DFT results

Q: What does PBEsol give for BaAuAgGe2 (I-4m2)?
A: The formation energy is -0.46 eV per atom.

Task: estimate the r2SCAN-L result for VCrCo6 (P-6m2, hexagonal) (remark: doubtful: it includes the strain energy of another functional's geometry).
Answer: formation energy 0.00 eV per atom

Q: What does LDA give for PdNbSe (P2_13, cubic) (remark: doubtful: it includes the strain energy of another functional's geometry)?
A: The formation energy is -0.15 eV per atom.

Task: estimate the SevenNet-0+D3(BJ) (machine-learned potential) result for C4H6O2S2 (P-1, triclinic) (remark: doubtful: it relaxed to a cell whose proportions differ from the given one's by over 8%).
Answer: formation energy -0.44 eV per atom